Calculated properties

Fe$_5$Pt$_4$ (space group I4/mmm) / r2SCAN / bulk elastic modulus: 208 GPa
Pr2Ni2Sn (space group Immm) / r2SCAN / heat of formation: -0.49 eV per atom